According to DFT-PBEsol, Sn₆Mg₅Ca(010) (C2/m, no. 12) (film 21.5 angstroms in thickness) has a surface formation energy of 0.6 J m-2.
At the SOGGA11 level, Sn₂W₄TeS₇Se₄ (P1, no. 1) (dopants close together) (remark: doubtful: it includes the strain energy of another functional's geometry) shows a defect–defect interaction energy (negative if attractive) of -0.141 eV.
At the rVV10 level, Pt₂ZrS₆ (C2/m, no. 12) shows an E_f of -0.8 eV/atom.
According to hybrid DFT (HSE06), a neutral C interstitial in Sn2Ge3C (Cm) (30-atom cell, from the pure elements) (remark: doubtful: it includes the strain energy of another functional's geometry) has a defect formation energy of 1.3 eV.
According to DFT (LDA), a nanosheet of ordered Hf₀.₂₅Zr₀.₇₅S₂ (R3̄m, no. 166) (3L) has an energy of cleavage of 0.3 J m-2.
At the SevenNet-l3i5 (machine-learned potential) level, TiNi12Sb3 (P4/mmm) shows a bulk modulus B of 176 GPa.
According to rev-vdW-DF2, Ag substituting for Cu (Ag_Cu) in chalcopyrite GaCuTe₂ (on 1 of 10 sublattice sites) has a calculated maximum bandgap in the neighbourhood of the Fermi energy of 0.260 eV and a calculated electronic gap between occupied and empty levels of 0.260 eV. When undoped GaCuTe2 (chalcopyrite, I-42d) is measured, the band gap is 1.24 eV.
At the DFT (r2SCAN) level, the (10-10) surface of Sc3Pd2In3 (P-62m) (6.4 Å film) shows a surface formation energy of 1.5 J m-2.
According to hybrid DFT (HSE06), PdBaO₃(101̄0) (P6₃mc, no. 186) (film 19.6 angstroms in thickness) has a calculated bandgap of 3.3 eV.
At the DFT (r2SCAN) level, ordered Si₀.₅Ge₀.₅(010) (Cm, no. 8) (H-terminated 5.9 Å slab) shows a calculated bandgap of 1.7 eV. In the lab, Si0.5Ge0.5 (alloy, amorphous) shows an optical gap of 1.45 eV (film, hydrogenated a-Si,Ge:H, about 50 at.% Ge, glow discharge, Tauc plot).
According to optB88-vdW, Nb2Au (Fmmm) has a calculated bandgap of 0.0 eV.
According to HSE12, AlAgSe₂(101̄0) (R3̄m, no. 166) (film 6.4 angstroms in thickness) (remark: doubtful: it includes the strain energy of another functional's geometry) has a surface formation energy of 0.2 J m-2.